Computed values

According to r²SCAN+rVV10, the band of the antisymmetric C-H stretch of CH3 bonded to Si (6 modes per cell) at the reacting site after the step SiMe3(NMe2) → SiMe3* + NMe2* on bare α-quartz SiO2(0001), closed by siloxane bridges (1.4 nm² cell) (remark: such values missed their lab check in r2SCAN+rVV10; the product may have lower forms) has a harmonic band position averaged over modes with intensities as weights of 3104 cm^-1, a fundamental frequency in the Morse oscillator model of 2977 cm^-1 and a harmonic wavenumber after deuteration (H → D) of 2296 cm^-1.